DFT results

Formula	Symmetry	Case	Theory	Result
Ge₂Bi₂Te₅	Cm	biaxially strained by -1.6% in the (001) plane	PET-OMat-S (machine-learned potential)	energy difference ΔE with respect to the unstrained lattice 4.080 meV atom⁻¹; avg. in-plane stress (+ = tension) -1.202 GPa
B1 LiH	-	biaxially strained by -2% in the (001) plane	MACE-MPA-0 (machine-learned potential)	energy difference ΔE with respect to the unstrained lattice 2.106 meV atom⁻¹; avg. in-plane stress (+ = tension) -2.241 GPa
ordered InP₀.₂₅As₀.₇₅	Pmm2	biaxially strained by +2.4% in the (001) plane	GFN1-xTB (tight binding)	energy difference ΔE with respect to the unstrained lattice 4.694 meV atom⁻¹; avg. in-plane stress (+ = tension) 1.139 GPa
RuPtGeSi	P2₁	under biaxial strain of +3% in the (010) plane, other dimensions fixed	PET-OMat-S (machine-learned potential)	energy difference ΔE with respect to the unstrained lattice 29.41 meV atom⁻¹; avg. in-plane stress (+ = tension) 9.941 GPa
GaNbC2	P63mc	-1.5% biaxial strain in the (11-20) plane	WC	energy difference ΔE with respect to the unstrained lattice 4.070 meV atom⁻¹; avg. in-plane stress (+ = tension) -3.200 GPa
half-Heusler HfNiSi	-	+2.25% axial strain along [001] at fixed cross-section	PET-OMat-S (machine-learned potential)	energy difference ΔE with respect to the unstrained lattice 6.997 meV atom⁻¹; uniaxial tensile stress (negative in compression) 6.008 GPa
ordered Al₁.₅Ga₀.₅S₃	R3	[0001] axis strained uniaxially by +0.75%	MACE-MPA-0 (machine-learned potential)	energy difference ΔE with respect to the unstrained lattice 0.434 meV atom⁻¹; uniaxial tensile stress (negative in compression) 1.040 GPa
TaNbO₅	Pmm2	+1.2% shear, axes [100] and [010]	DFT-PBEsol	energy difference ΔE with respect to the unstrained lattice 0.129 meV atom⁻¹; stress in shear 0.245 GPa
MgZn4O5	R3m	-0.75% biaxial strain in the (0001) plane	DFT (LDA)	energy difference ΔE with respect to the unstrained lattice 1.051 meV atom⁻¹; avg. in-plane stress (+ = tension) -1.938 GPa
Rb₆GaAlO₆	Cm	biaxially strained by -3.6% in the (001) plane	DFT-PBE	energy difference ΔE with respect to the unstrained lattice 7.465 meV atom⁻¹; avg. in-plane stress (+ = tension) -1.495 GPa
Pb5SSe4	Immm	+3.6% uniaxial strain along [001], other dimensions held	GFN1-xTB (tight binding)	energy difference ΔE with respect to the unstrained lattice 16.27 meV atom⁻¹; uniaxial tensile stress (negative in compression) 5.576 GPa
Sr₂HfTiO₆	P4/m	[001] axis strained uniaxially by -1.5%	DFT-PBEsol	energy difference ΔE with respect to the unstrained lattice 2.846 meV atom⁻¹; uniaxial tensile stress (negative in compression) -4.784 GPa